DFT results

## SnO (Cmce), at 4 GPa
r²SCAN+D3(BJ) results
hole mass (harmonic mean over directions): 0.737 m_e

## Ge2MnTe4 (R-3m), +1.5% biaxial strain in the (0001) plane
r²SCAN+rVV10 results
lattice constant a: 4.057 Å
lattice constant c: 40.86 Å
density: 6.078 g/cm³
mean distance to the nearest neighbour: 2.777 Å
shortest distance from Mn to its first shell of neighbours: 2.785 Å
longest distance from Mn to its first shell of neighbours: 2.785 Å

## Mg4SSe2Te (Aem2)
evGW@r²SCAN results
computed band gap: 3.57 eV

## Cu2GeS3 (Imm2), +4.5% biaxial strain in the (100) plane, other dimensions held
r2SCAN results
remark: doubtful
energy relative to the unstrained cell: 38.46 meV/atom

## NbRhCoCu (F-43m)
HSE06 results
lowest optical phonon at the zone centre (negative if imaginary): 195.2 cm⁻¹

## Cd4MgHgSe4Te2 (Pmm2), at 1.5 GPa
HSE06 results
volume: 29.8 Å³/atom

## CdPbMg2O4 (Pmm2)
rev-vdW-DF2 results
formation energy: -1.72 eV/atom

## Co3Cu5 (P4/mmm)
PBEsol+SOC results
magnetic moment: 0.59 μB/atom